Computed values

formula	symmetry	system	theory	remark	result
Rb2UF6	P-62m, No. 189	-	LDA+U	doubtful; without LO-TO splitting	highest phonon wavenumber at q = 0 (without LO–TO splitting) 462 1/cm
LaYSi2O7	C2/c, No. 15	ordered, space group C2, 33% unlike pairs	WC	doubtful: it includes the strain energy of another functional's geometry	relative energy taking the C2 atomic ordering with 100% unlike-species pairs as zero 23.64 meV atom⁻¹
Ge13C	I-4m2, No. 119	-	LDA	-	DOS within ~0.4 eV of E_F 0.091 states/eV per atom
Hf2TiSiO8	P2/m	-	TPSS	-	hole conductivity effective mass (directional harmonic mean) 1.847 m0